Calculated properties

HCOOH adsorbed on the Ru(10-15) surface with 1.8 preadsorbed Cp ligands per nm², periodic surface cell of 1.69 square nanometres
functional: rev-vdW-DF2
remark: this method missed its lab check on clean surfaces; an adsorbed state may be short-lived; the clean surface's cell may differ in width
change in adsorption energy from the clean surface (positive if weaker): 0.12 eV